Simulation summary

* ordered Mg0.5Zn0.5O (Pmc2_1), As dopant on a Zn site, alloy with an ordered atomic arrangement: HSE06 (remark: the host's gap may be too narrow) (+3/+1) CTL above the VBM 1.94 eV, (+3/+1) CTL below the CBM 1.93 eV
* β-Si3N4 (P63/m), vacancy of N next to a vacancy of Si, on the N site with 3 Si neighbours at a mean 1.74 Å, net spin 0 μB at charge -1 and 1 μB at charge -2, in a metastable form at charge -2: DD-r2SCAN (remark: a lower electronic state was found; one charge is never the lowest (negative U); one vibration describes it poorly; the carrier changes its orbital on the way; such barriers missed their lab check, and real ones can be far lower) Marcus activation energy for electron capture by the defect in charge state -1 0.10 eV, hole capture barrier Eb (classical, CCD, initial charge state q = -2) 0.14 eV, Marcus hole-capture barrier, q = -2 0.00 eV
* SiO2 film on the Si(001) substrate in model 4, Si atom (bonded to 4 O at 1.53 to 1.69 Å; 1.5 Å from the defect's centre; 8.0 Å into the amorphous SiO2 from the interface) at an O dangling bond (backed by one Si) (charge -1; 7.5 Å into the amorphous SiO2 from the interface) in a stack: PBEsol ΔSCF on HSE06 geometries (remark: atoms' shifts narrowly missed their lab check; one small model of the interface; the frozen core made Si's shifts 12% too large in test molecules; includes this model's interface dipole) Si 2p core-level shift relative to the mean binding energy inside defect-free Si 0.78 eV, silicon 2p chemical shift excluding final-state screening, referred to the average photoemission line inside the Si without the defect -1.62 eV, core-hole relaxation contribution to the Si 2p photoelectron binding-energy shift, with zero at the mean line inside the defect-free silicon 2.40 eV
* AlSb (F-43m), Mg on Al's site, charge -1, no free-carrier scattering, 1e20 defects/cm³: PBEsol (partly with r2SCAN force constants) + T-matrix and Boltzmann transport (remark: the same calculation in r2SCAN missed its lab check on dopants that give free carriers; the defect's scattering is probably a little low) lattice thermal conductivity (LTC) at T = 200 K 38.0 W/m·K, lattice thermal conductivity (LTC) at T = 400 K 19.9 W/m·K, lattice thermal conductivity (LTC) at T = 600 K 13.3 W/m·K
* gaseous Si(allyl)Cl3: PBE0-D3(BJ) minimum Si-C distance from the central atom to a ligand 1.859 angstrom, longest center-to-ligand Si-C distance 3.718 angstrom, Si-Cl bond length (central atom to ligand) 2.035 angstrom, intrinsic atomic orbital (IAO) charge of the central Si atom 1.16 e, central-atom Si charge from Bader charge analysis 2.90 e
* the reaction AlH3Cl* + WCl4* → WHCl4* + AlH2Cl* on W(110): r2SCAN+rVV10//rev-vdW-DF2 (remark: the same calculation in rev-vdW-DF2 missed its lab check; only an estimate, as no saddle converged) E_act vs. separately adsorbed reactants 0.72 eV
* surface decomposition of MoO(OH)Cl2* to MoO2Cl2* + H* on the Si termination of Mo5Si3(110): harmonic transition-state theory on optB88-vdW//rev-vdW-DF2 (remark: the same calculation in rev-vdW-DF2 missed its lab check on barriers; a bond is so stretched that an adsorbate may be little more than its pieces; a lower path, on which other bonds change too, may exist; the barrier may be far too high, as the path may not begin at the reactant's lowest pose) 200 °C forward rate constant, log10(k/s⁻¹) -1.8, 300 °C forward rate constant, log10(k/s⁻¹) 0.8, 400 °C forward rate constant, log10(k/s⁻¹) 2.6
* Nb (Im-3m), free-standing 1.32 nm diameter [100] nanowire, 25 atoms per repeat, 300 K, current along the wire: r2SCAN (remark: not checked against measurements; magnetic here, unlike the bulk, perhaps spuriously; functionals differ widely on its moments; the k-mesh may miscount a channel) Sharvin conductance 25.2 G₀, ballistic Landauer conductance per cross-sectional area G/A 1.42 ×10¹⁵ S/m², ballistic conductance per area normalized to the bulk value 0.742, CRTA conductivity divided by the bulk value at identical τ 0.622, ratio of majority-spin to total ballistic conductance 50 %
* CH3CH(CH2)NCHCNC(CH2)CH3 on Ni-terminated δ-Ni2Si(100), axes b < a < c: rev-vdW-DF2 nearest surface Ni distance from adsorbate C 1.93 angstrom, nearest surface Ni distance from adsorbate N 1.92 angstrom, nearest surface Si distance from adsorbate N 1.85 angstrom, longest C-C bond length in the adsorbate 1.53 angstrom, d_max(C-N) within the adsorbate 1.48 angstrom
* monoclinic HfO2 (P2_1/c), Fe dopant on a Hf site, total magnetic moment 5 μB for q = +1 and 4 μB for q = 0: HSE06 (remark: the spin is unsure; the host also self-traps holes; such energies were too low in their lab check) E_abs for hole photoemission to the valence band from q = +1 (vertical) 1.93 eV
* the gas-phase dissociative ionization e⁻ + ZrOCl2 → ZrCl2 + O⁺ + 2 e⁻: r2SCAN-D4//ωB97X-D3(BJ) (remark: not checked against measurements) thermochemical threshold Eth(0 K) 21.25 eV
* non-crystalline In–Ga–Zn oxide with [In]:[Ga]:[Zn] = 3:2:1, In atom (bonded to 6 O; 3.53 Å from the defect) at an O vacancy (charge +2; the missing O was bonded to 2 In, 1 Ga and 1 Zn; nearest metals Zn at 2.5 Å, In at 2.8 Å, Ga at 2.8 Å, In at 3.3 Å and In at 3.5 Å): r2SCAN (remark: not checked against measurements; a learned potential made the glass; includes a lasting rearrangement of the glass; without the cell's charged background, about 0.2 eV higher per unit of positive charge; with the core hole its sign may differ) initial-state In 1s core-level binding energy shift relative to the In average in the defect-free film -0.29 eV, initial-state In 1s core-level shift (CLS) from the same atom's binding energy in the pristine structure 0.03 eV
* substitutional N at the O site in low-density amorphous InGaZnO4 (ρ = 5.53 g/cm³), O site with bonds of 1.86 Å to Ga, 1.94 Å to Zn, and 2.32 and 2.40 Å to In before substitution: HSE06 (remark: a learned potential made the glass; not checked against measurements, and a related check on crystals missed; one site in one model) incorporation energy of ½N2 into the O vacancy (initial charge 0, final charge -1, Fermi energy at the CBM, negative if exothermic) 0.29 eV, incorporation energy of ½N2 into the O vacancy (initial charge +2, final charge -1, Fermi energy at the CBM, negative if exothermic) 0.13 eV
* wurtzite ZnO (P63mc), vacancy of O, in its lowest form at each charge: r2SCAN (remark: not checked against measurements) trace of the relaxation volume tensor for q = +2, EF at the VBM 14.7 Å³, defect relaxation volume in charge state +2 at EF = E_CBM 18.0 Å³, slope of defect formation energy vs. (001) biaxial tensile strain, charge state +2, Fermi level at VBM -173 meV/%, rate of change of formation energy with axial tensile strain, stress applied along [100] only, charge +2, electron chemical potential at the valence band maximum -45 meV/%
* interstitial O at the metastable form of the coincidence interface of Si-terminated NiSi2(111) with O-terminated α-quartz SiO2(0001), preferred site, area per solute 0.88 nm², surface cell ratio 7:4, relative rotation 19.1°, residual SiO2 strain 2.4% / 2.4%: r2SCAN (remark: an idealized interface, with no sites tried inside the SiO2; the partner has distorted; the clean interface may be only metastable) shortest O-Si distance from the solute 1.65 angstrom, Bader charge of the O solute -1.67 e, V_Vor(O solute) 17.9 Å³
* a regular In-O bond near the interface of amorphous Al2O3 on bixbyite In2O3(001), 0.6 Å into the bixbyite In2O3 from interface 2, total charge 0, reaction: In-O + H2 → In-H + H-O: r2SCAN (remark: one path at one site in one model; not checked against measurements) EIS − E(site⁰) − E(H2, gas) 0.55 eV, energy of the transition state with respect to the neutral site plus free H2 1.92 eV
* H2 adsorbed on Ru/Si-terminated CsCl-type RuSi(110): rev-vdW-DF2 (remark: this method missed its lab check on binding energies) G_ads (harmonic), 10 Pa, 200 °C 0.64 eV, G_ads (harmonic), 10 Pa, 300 °C 0.84 eV, G_ads (harmonic), 10 Pa, 400 °C 1.03 eV
* bare bixbyite Y2O3(111), reaction Y* + Hacnac(g) → Y(acnac)* + H* (on O) (acnac = 4-iminopent-2-en-2-olate) at a top Y atom (originally bonded to 5 O), 1.94 nm² cell: r2SCAN+rVV10 (remark: not checked against measurements; a state may be metastable) reaction energy for uptake of the ligand -2.40 eV
* the Σ3 (55-7)/(-1-13)[1-10] asymmetric tilt grain boundary in fcc Rh: PBEsol (remark: not checked against measurements) work of separation 4.24 J/m²
* Cr–Re pair (neutral atoms, isolated), lowest-energy state found, ratio of the interatomic potential to the unscreened nuclear repulsion: scalar-relativistic r2SCAN (remark: not checked against measurements; lacks spin-orbit coupling, which matters here) interatomic screening function at 1 Å separation 0.00479, interatomic screening function at 1.1 Å separation 0.00304, interatomic screening function at 1.2 Å separation 0.00188, interatomic screening function at 1.3 Å separation 0.00110, interatomic screening function at 1.4 Å separation 0.000597, interatomic screening function at 1.5 Å separation 0.000288
* a free-standing (010) film of 6 cation layers cut from polar orthorhombic (Pca21) ZrO2, polar axis c, in-plane lattice relaxed, with areas as cut, bare: r2SCAN+rVV10 (remark: not checked against measurements) lower principal in-plane strain from the bulk's lattice (positive if tensile) -0.71 %, higher principal in-plane strain from the bulk's lattice (positive if tensile) 1.16 %, energy gained by relaxing the in-plane lattice 4.6 meV per cation
* ZrC (Fm-3m), cleavage on the (211) plane, a cut that shares one atomic plane's atoms between the two sides, with C outermost on one side and Zr on the other: r2SCAN (remark: not checked against measurements; r2SCAN probably overstates the clean faces' magnetism; this cut was chosen for its relaxed work, and a flat one may break fewer bonds) ideal work of separation W_sep to create two unrelaxed surfaces 8.98 J/m², σ_max of the rigid traction–separation curve 53.2 GPa, crack opening at the maximum of the traction–separation curve 0.71 angstrom, unrelaxed cleavage energy per broken bond 1.91 eV
* InAs (F-43m), Tl on In's site at the coherent twin boundary on (111), a rotation twin, charge 0: HSE06 on r2SCAN geometries (remark: not checked against measurements) segregation energy at the site closest to the fault plane (negative = bound) -0.002 eV
* non-crystalline In–Ga–Zn oxide with [In]:[Ga]:[Zn] = 2:1:1, O atom (neighbours Zn at 2.05 Å (which has 4 O), In at 2.15 Å (6 O), In at 2.17 Å (6 O), In at 2.20 Å (3 O); 3.39 Å from the defect) at an O vacancy (charge 0; the missing O was bonded to 1 In and 2 Ga; nearest metals In at 1.5 Å, Ga at 1.7 Å, Ga at 2.8 Å, Zn at 3.2 Å and Zn at 3.3 Å): LAK ΔSCF on r2SCAN geometries (remark: not checked against measurements; a learned potential made the glass) O 1s binding energy relative to the average for oxygen in the defect-free film -0.20 eV
* otherwise H-terminated Si(001)-(2×1) with a top layer of Ge, reaction PHC(CH3)3* → PH2* + CH2C(CH3)2(g) (β-hydride elimination; the group's β H atom goes to the P atom that bore the alkyl) at the two atoms of one dimer (Ge-PHC(CH3)3 and Ge-H), A = 2.36 nm² per surface cell: r2SCAN+rVV10 (remark: not checked against measurements; a lower path may exist) energy barrier 2.64 eV, Eb,rev referenced to the adsorbed products 1.69 eV
* gaseous GeCl2(C2H4), name: dichloro(ethylene)germanium: ωB97X-D3(BJ) Hirshfeld charge q(Ge) 0.32 e, net charge on each Cl atom from Hirshfeld population analysis -0.21 e, net charge on the bound ethylene molecule from Hirshfeld population analysis 0.11 e
* B2CaIr2 (Fddd), r2SCAN-relaxed structure, a < b < c: r2SCAN + Boltzmann transport with a constant mean free path (remark: not checked against measurements) transverse ordinary magnetoresistance Δρ/ρ0 (three-axis mean, B × mean free path = 100 T·nm) 1.6 %, transverse ordinary magnetoresistance Δρ/ρ0 (three-axis mean, B × mean free path = 1000 T·nm) 52 %, longitudinal orbital magnetoresistance Δρ/ρ at Bℓ = 100 T nm, averaged over three axes 0.78 %, longitudinal orbital magnetoresistance Δρ/ρ at Bℓ = 1000 T nm, averaged over three axes 14 %
* α-Al2O3, Pb dopant on an Al site, charge +1, atom: Al with 6 O at 1.84 to 2.02 Å, 2.9 Å from the defect: PBEsol ΔSCF on r2SCAN geometries (remark: such values missed their lab check, which had only other elements) Al 2p binding energy shift with respect to the pristine bulk 0.50 eV
* amorphous SiO2 surface model (OH coverage = 4.1 nm⁻²), band of the bend of CH bonded to two C (the 3rd highest in wavenumber of 6 such; 2 modes per cell) at the reacting site after the step O-H* + SiPh(OMe)3 → O-SiPh(OMe)2* + MeOH, in-plane cell area of 1.5 nm²: PBEsol (remark: not checked against measurements; one small patch, and a learned potential made the glass; the product may have lower forms; rough, from few k-points) infrared band strength per cell, summed over the two in-plane axes 66 km/mol
* rutile SnO2(110) fluorinated to a coverage of 9.3 F atoms/nm², reaction Sn(hfac)3* + F* → Sn vacancy + SnF(hfac)3(g) at a top Sn atom (originally bonded to 5 O and 1 F), surface area of 1.29 nm² per cell: r2SCAN+rVV10 (remark: not checked against measurements; a state may be metastable; crowded by its periodic images; sensitive to the slab's thickness) etch product desorption energy 3.37 eV
* a 4-atom Al cluster on bare β-Mo2N(001), lowest heaped or upright form: PBEsol shortest intracluster Al–Al distance 2.57 angstrom, minimum distance to surface N atoms 1.96 angstrom, Bader net charge on the supported cluster (positive = electron-deficient) 1.53 e, total Hirshfeld spin moment of the cluster 0.0 μB, adhesion energy from a single-point free-cluster reference at the supported geometry (positive if bound) 9.51 eV
* protonolysis reaction ScBr3(g) + HCl(g) → ScBr2Cl(g) + HBr(g): CCSD(T)//ωB97X-D3(BJ) (remark: the same calculation in ωB97M-V missed its lab check on transition metals' reaction enthalpies) ΔHr(T = 298 K) 2.6 kJ/mol